Simulation summary

ScHf3Si4 (space group Pm) | the Boltzmann equation for a metal (r2SCAN, scaled by Ziman's formula, with PBEsol's spin-orbit correction) | ρ_ph(77 K) from Ziman's formula (r2SCAN, with any SOC correction) 4.27 μΩ·cm
K3EuV2O8 (space group P21/m) | r²SCAN | B_0 47 GPa
B2 Co2 Gd1 (space group I4/mmm) | r²SCAN | ρ 8.21 g/cc | energy above the convex hull of competing phases -65 meV/atom | atomization energy per atom 5.66 eV atom⁻¹ | N(E_F) 0.33 per eV per atom
O1 Sc2 (space group I41/amd) | r2SCAN+rVV10 | second-largest principal plasma energy ħω_p as a fraction of the largest 0.75 | solar absorptivity of a planar surface 52 % | visible light transmittance of a film 10 nm thick 33 % | −ε′/ε″ (1064 nm) 0.08 | R at 1064 nm 53 % | difference in reflectivity between polarization directions at a wavelength of 1064 nm 3 points
Mn1 Sc1 Si1 (space group P-62m) | r2SCAN+DMFT at 600 K with a fixed double counting, paramagnetic, from the conductivity under 0.5 eV | plasma energy from the DMFT conductivity integrated up to 0.5 eV 3.20 eV
Mo7 Ta1 (space group Immm) | the Boltzmann equation for a metal (r2SCAN, scaled by Ziman's formula, with PBEsol's spin-orbit correction) | ρ_ph(77 K) from Ziman's formula (r2SCAN, with any SOC correction) 0.70 μΩ·cm
Bi4 Ge1 Se4 (space group P-3m1) | r2SCAN+D4 | modulus of rigidity 19 GPa | tensile modulus 48 GPa
zincblende beryllium selenide (space group F-43m) | r²SCAN | largest principal value of the r2SCAN BTE lattice thermal conductivity tensor at 300 K 99.84 W/m-K | κ_L(isotopically pure)/κ_L(natural) − 1 (r2SCAN, 300 K) 138.7 %
F6 K3 Tb1 (space group P21/c) | r²SCAN | B_0 34 GPa
Ca4Ag2O7 (space group P21/c) | r2SCAN's bands fitted to HSE06's (with spin-orbit coupling) | SOC-included HSE06 gap of the input bands 1.80 eV
Ca1 La1 Mn1 Nb1 O6 (space group Pc) | r2SCAN+U | magnetization M 0.0 μ_B/atom
beta-magnesium arsenide (space group P-3m1) | HSE06 | κ_ph at 300 K along the most thermally conductive direction, from the BTE at the HSE06 level 2.11 W/m-K
Ni1 S1 Sc2 (space group Cmcm) | G0W0 from r2SCAN | τ_e at 2 eV (G₀W₀) 3.5 fs | G0W0 electron inelastic mean free path at 2 eV 0.89 nm | G0W0 electron inelastic mean free path at 5 eV 0.3 nm | hot-hole lifetime at 2 eV (G0W0) 4.0 fs | hot-hole inelastic mean free path λ_h at 2 eV from one-shot GW 0.5 nm
Ag5 Al6 (space group C2/m), spin-orbit: if heavy | r²SCAN | ω_log 14.2 meV | intrinsic London penetration depth from r²SCAN, with any correction for spin-orbit coupling 38 nm | intrinsic coherence length ξ_0 (r²SCAN, SOC-corrected where applicable) 2826 nm | r2SCAN λ⟨ω²⟩ with spin-orbit correction where applied 177 meV²
pyrochlore gadolinium hafnate | HSE06, on the structure from r2SCAN | electronic dielectric constant 4.06
F2 Fe1 Nb1 Ni1 O4 (space group Pm) | r2SCAN+U | magnetization M 0.0 μ_B/atom
Sc3 Se1 Te3 (space group I4132) | r2SCAN+rVV10 | magnetization M 0.0 μ_B/atom
alpha-cesium monoantimonide (space group P212121), temperature: 600, carriers: holes, doping: 19 | r²SCAN | second-best-axis μ_p at 600 K computed with AMSET 0.0 cm2/V·s | polar optical phonon (POP) fraction of intrinsic hole scattering at 600 K 95 % | intrinsic hole–polar-phonon scattering rate at 600 K 533.6 per ps | AMSET-calculated mobility at 600 K for a hole concentration of 10¹⁹ cm⁻³ 2 cm2/V·s | AMSET electrical conductivity at 600 K for a hole concentration of 10¹⁹ cm⁻³ 4 S/cm | (S²σ)_max for hole doping along the highest-PF axis (AMSET, T = 600 K) 12.3 μW/(cm K²)
PtTe2 (space group P-3m1), start: PBEsol | G0W0 from PBEsol | G0W0/PBEsol hot-electron lifetime at 2 eV 4.8 fs | electron inelastic mean free path at 2 eV (G0W0 on top of PBEsol) 3.3 nm | G0W0/PBEsol hot-hole lifetime at 2 eV 9.6 fs | inelastic mean free path λ_h for holes at 2 eV from one-shot GW with a PBEsol starting point 5.6 nm | electron inelastic mean free path at 5 eV (G0W0 on top of PBEsol) 2.5 nm
double perovskite Sr2AlTaO6 (space group Fm-3m) | an optimally tuned hybrid (PBE-based) | optimally tuned short-range exact-exchange fraction 27.2 % | spread of the Wannier function used for tuning 1.18 Å²
Ga1 Li4 O6 Sb1 (space group C2) | DD-RSH-CAM with spin-orbit coupling | theoretical DD-RSH-CAM direct–fundamental gap difference E_g,dir − E_g 0.14 eV
Al3 La5 Pd2 (space group Cmcm) | phonons alone in r2SCAN, at 300 K | electron mean free path λ at 300 K (r2SCAN) 1.7 nm
As1 In3 S6(0 2 -1) (space group P-1) | r2SCAN+rVV10 | specific surface energy 0.4 J/m^2
Fe5 P4 Ti3(1 0 1) (space group Pm) | r²SCAN | specific surface energy 2.0 J/m^2